Q: What does PET-OMat-S (machine-learned potential) give for the point defect As_Si (site 4 of 5) in Si5C3 [Pm] (1 in 20)?
A: The ΔE_sub is 0.72 eV.

Task: estimate the MACE-MPA-0 (machine-learned potential) result for the point defect Ge_Si in stishovite (silicon dioxide) (1 in 8).
Answer: ΔE_sub 3.12 eV

Task: estimate the SevenNet-l3i5 (machine-learned potential) result for the point defect Si_Al (site 2 of 5) in WMoAl10 [P312] (1 in 30).
Answer: ΔE_sub 0.27 eV

Task: estimate the PBEsol result for Hg substituting for Cd in cubic perovskite CsCdF3 [Pm-3m] (1 in 8) (remark: doubtful: it includes the strain energy of another functional's geometry).
Answer: ΔE_sub 2.35 eV

Task: estimate the MACE-MPA-0 (machine-learned potential) result for the point defect Mg_Ga in alpha-gallium(III) oxide (1 in 16).
Answer: ΔE_sub -0.57 eV

Q: What does PBEsol give for Ag substituting for Hg (site 2 of 5) in CdHg5Te6 [P1] (1 in 10)?
A: The ΔE_sub is 0.48 eV.

Task: estimate the PET-OMat-S (machine-learned potential) result for the point defect Hf_Sn in SnMoS4 [P-6m2] (under -2% of biaxial strain in the (0001) plane, 1 in 4) (remark: doubtful: it includes the strain energy of another functional's geometry).
Answer: ΔE_sub -4.16 eV

Task: estimate the LDA result for the point defect C_N in rock-salt zirconium mononitride [Fm-3m] (1 in 16) (remark: doubtful: it includes the strain energy of another functional's geometry).
Answer: ΔE_sub 2.31 eV

Task: estimate the LDA result for the point defect P_C (next to 6 Nb) in TiNb3Al2C2 [P3m1] (1 in 8) (remark: doubtful).
Answer: ΔE_sub 1.69 eV

Task: estimate the PBE result for the point defect Mo_Zr in ZrFePdSi2 [I-4m2] (1 in 5).
Answer: ΔE_sub 2.94 eV

Task: estimate the PET-OMat-S (machine-learned potential) result for the point defect Ti_V in SbVSe4 [P-6m2] (under +2% of biaxial strain in the (0001) plane (on the ordered crystal's own axes), 1 in 4) (remark: doubtful: it includes the strain energy of another functional's geometry).
Answer: ΔE_sub -0.98 eV

Task: estimate the PBE result for the point defect Bi_Sn in copper iron tin sulfide [Fmm2] (1 in 4) (remark: doubtful: it includes the strain energy of another functional's geometry).
Answer: ΔE_sub 0.60 eV

Task: estimate the SevenNet-0+D3(BJ) (machine-learned potential) result for the point defect Bi_Sn in TiSnSe4 [P3m1] (1 in 4).
Answer: ΔE_sub 0.86 eV

Q: What does LDA give for the point defect Pb_Al (next to 1 As and 3 P) in Al4P3As [Amm2] (1 in 16) (remark: doubtful: it includes the strain energy of another functional's geometry)?
A: The ΔE_sub is 2.40 eV.

Q: What does r2SCAN+SOC give for Sb substituting for Ge in B20 RhGe [P213] (1 in 16) (remark: doubtful: it includes the strain energy of another functional's geometry)?
A: The ΔE_sub is 0.69 eV.

Q: What does SevenNet-0 (machine-learned potential) give for the point defect F_O (site 2 of 2) in GeSiO4 [C2221] (1 in 16)?
A: The ΔE_sub is 0.93 eV.